DFT results

With r2SCAN, we obtain for the Σ35 (513)[11-2] symmetric tilt grain boundary in bcc Mo (remark: this method missed its lab check) a grain boundary energy per unit area of 2.251 J m-2 and a Vxs/A of 0.29 Å.
Calculations on the Σ7 (321)[-111] symmetric tilt grain boundary in fcc Al with RPBE (remark: the same calculation in r2SCAN missed its lab check) yield a grain boundary energy per unit area of 0.476 J m-2.